First-principles data

We ran PET-MAD-S 1.6 (machine-learned potential) on the neutral Sn vacancy in Zn2SnAs3 in No. 9 (36-atom simulation cell, with respect to the elemental phases) and found that its formation enthalpy is 0.81 eV.

When CaMg5Ga2 in No. 71 is calculated with DFT-r2SCAN, the atomic volume is 22.9 A^3/atom.

We ran PET-OMAD-S (machine-learned potential) on Zr3TaC2N2 in R-3m and found that its formation energy per atom is -1.44 eV atom⁻¹.

When Te-site Sb (site 4 of 4) in Pb4SnSTe4 in No. 8 (1 in every 12 substituted) is calculated with DFT-HSE06 (remark: doubtful: it includes the strain energy of another functional's geometry), the ΔE_sub is 1.25 eV.

We ran DFT-r2SCAN on the (100) surface of Ag5Se2S in Imm2 (6.6 Å film) and found that its near-Fermi-level density of states (DOS, window half-width ≈ 0.2 eV) is 0.373 states/eV per atom.

We ran DFT-HSE06 on Ca2Zn2CuAl in No. 63 and found that its computed E_g is 0.00 eV.

When the (100) surface of TiCo in No. 62 (t_film = 13.0 Å) is calculated with r2SCAN+rVV10, the near-Fermi-level density of states (DOS, window half-width ≈ 0.2 eV) is 0.787 states/eV per atom.

When NbSn2PtTe7Se in No. 6 is calculated with r2SCAN+D3(BJ) (remark: doubtful: the cell and its end members may not have kept one structure), the formation energy referenced to the P2/m phases of NbSn2PtTe8 and NbSn2PtSe8 is 6.540 meV per atom.

We ran DFT-HSE06 on the neutral Br vacancy in a sheet of PtSe2Br2 (20-atom simulation cell, with respect to the elemental phases) and found that its formation enthalpy is 1.17 eV.

When Ta substituting for V in H2VO3 in C2/c (25% Ta) is calculated with HSE06+D3(BJ) (remark: doubtful), the computed widest band gap in the vicinity of the Fermi level is 1.249 eV.

When the (11-20) surface of KLaS2 in No. 166 (t_film = 4.2 Å) is calculated with r2SCAN+D3(BJ)-ATM, the VBM depth below vacuum is 4.94 eV.

We ran TM on Sn-site Pb in TiPt6Sn in No. 123 (1 in every 4 substituted) (remark: doubtful: it includes the strain energy of another functional's geometry) and found that its ΔE_sub is 1.39 eV.

We ran DFT-HSE06 on Sc-site Hf (site 1 of 3) in Sc3MnS6 in No. 146 (1 in every 9 substituted) and found that its spin polarisation near the Fermi level is 97.18 %, its total magnetic moment per cell is 13 μB and its highest spin moment of any atom is 4.465 μB.

When the (100) surface of HfPtPd2 in I4/mmm (9.9 Å film) is calculated with r2SCAN+D3(BJ), the electron work function is 4.29 eV.

When Zn-site Co in ZnSiO3 in No. 72 (1 in every 8 substituted) is calculated with r2SCAN+rVV10, the computed widest band gap in the vicinity of the Fermi level is 2.347 eV and the computed HOMO-LUMO energy gap ΔE_HL is 2.347 eV.

We ran DFT-PBEsol on the neutral Ca vacancy in Ca2Ir4NiP3 in No. 115 (30-atom simulation cell, with respect to the elemental phases) and found that its formation enthalpy is 3.63 eV.

When a (110)-cut slab of Sc4RhGa3 (roughly 9 Å in thickness, outermost Ga sites occupied by Al) is calculated with DFT-PBEsol, the electron work function is 3.89 eV.

When Cd substituting for In (site 2 of 7) in In7GaSe6S2 in P3m1 (1 in 21) is calculated with HSE06+D3(BJ) (remark: doubtful), the total magnetic moment per cell is 0.987 μB.

When the (11-20) surface of SrZn2 in P63/mmc (8.7 Å film) is calculated with DFT-PBEsol, the electron work function is 3.24 eV.

We ran rVV10 on a neutral Cd-on-Hg antisite (site 3 of 3) in Cd4Hg3Te7 in P1 (28-atom cell, from the pure elements) (remark: doubtful: it includes the strain energy of another functional's geometry) and found that its formation enthalpy is -0.68 eV.

When Ga-site Si (site 1 of 4) in ordered MgGa4.5Al0.5 in No. 123 (1 in every 18 substituted) is calculated with PET-MAD-S 1.6 (machine-learned potential), the ΔE_sub is 0.69 eV.

When FeAg3C6N6 in No. 162 is calculated with PBEsol+DMFT, the maximum dynamically screened moment of a d shell in the paramagnetic state is 0.881 μB and the max. instantaneous d moment is 1.637 μB.

We ran DFT-PBEsol on Ti-site Sr (15-fold site) in Ti5Ge3 in No. 193 (1 in every 20 substituted) and found that its near-Fermi-level density of states (DOS, window half-width ≈ 0.4 eV) is 0.755 states/eV per atom.

When Al3B2P4As in Cm is calculated with r2SCAN-L (remark: doubtful), the effective mass of electrons is 0.40 mₑ.

We ran EAM (force field) on WPd12 in No. 204 (remark: without LO-TO splitting) and found that its maximum zone-center phonon frequency (no LO-TO splitting) is 207 cm^-1.

We ran DFT-r2SCAN on the (11-20) surface of AgCuAl4 in No. 156 (t_film = 7.1 Å) (remark: doubtful) and found that its near-Fermi-level density of states (DOS, window half-width ≈ 0.2 eV) is 0.332 states/eV per atom.

We ran PBEsol+DMFT on K2MnCl4Br2 in No. 139 and found that its maximum dynamically screened moment of a d shell in the paramagnetic state is 3.301 μB and its max. instantaneous d moment is 3.509 μB.

We ran DFT-r2SCAN on Zn substituting for Mg in Mg2Rh5B2Ge in P4/mbm (12.5% Zn) and found that its lattice parameter along the a axis is 9.326 Å, its unit cell dimension c is 2.902 Å, its mean dopant–neighbour distance over the 15 closest atoms is 2.816 Å and its relative change in volume per atom is -0.329 %.

We ran MS0 on the (100) surface of ScZr2In3 in No. 65 (t_film = 8.8 Å) and found that its near-Fermi-level density of states (DOS, window half-width ≈ 0.2 eV) is 0.873 states/eV per atom.

We ran DFT-r2SCAN on RhPt3Pd3 in No. 148 and found that its atomic volume is 14.9 A^3/atom.

When the (001) surface of Ba2VO4 in No. 139 (t_film = 13.3 Å) is calculated with vdW-DF-cx (remark: doubtful: it includes the strain energy of another functional's geometry), the E_surf is 0.52 J m⁻².

When the (010) surface of PdNiSn4 in P21/c (10.4 Å film) is calculated with HSE03, the computed E_g is 0.00 eV.